Calculated properties

## Hf₂NbN₃ (space group P3̄m1, No. 164), uniaxial strain ε = +1.5% along [0001]
r²SCAN+rVV10 results
electronic density of states near the Fermi level (within about 0.2 eV): 0.310 states/eV per atom

## Sr₂TiMnO₆ (space group P4/mmm, No. 123), keeping the Ca₂TiMnO₆ lattice
AM05 results
remark: doubtful
electronic density of states near the Fermi level (within about 0.2 eV): 0.101 states/eV per atom
spin polarization near the Fermi level: 89.13 %

## AuGaSeTe (space group P3m1, No. 156), at a pressure of 2 GPa
DFT-PBE results
electronic density of states near the Fermi level (within about 0.2 eV): 0.213 states/eV per atom
average band velocity magnitude at E_F: 2.876 10⁵ m/s

## NbTi₂Al₆ (space group C222, No. 21)
DFT-r2SCAN results
electronic density of states near the Fermi level (within about 0.2 eV): 0.984 states/eV per atom